DFT-r2SCAN predicts that Bi1 La1 S1 (P4/nmm, #129) has an a-axis length of 4.297 angstrom, a c-axis lattice parameter of 9.148 angstrom, a density of 7.469 g/cm^3, a mean nearest-neighbour distance of 2.928 angstrom, a minimum first-shell coordination distance d_min of Bi of 3.039 angstrom and a largest Bi–ligand distance in the first coordination shell of 3.039 angstrom.